GLLB-SC predicts that TiO2 [P6_222] (+1% biaxial strain in the (10-10) plane) (remark: doubtful) has a hole mass (harmonic mean over directions) of 2.228 m_e. As measured, unstrained TiO2 (anatase, I41/amd) has a hole mass of 0.8 m_e.